Calculated properties

Measurements on V2O5 (Pmmn) find a density of 3.358 g/cm³. According to r2SCAN+U+rVV10, divanadium pentoxide (V₂O₅) in P2₁/m (spin-restricted) has a volumetric mass density of 3.35 g/cm³.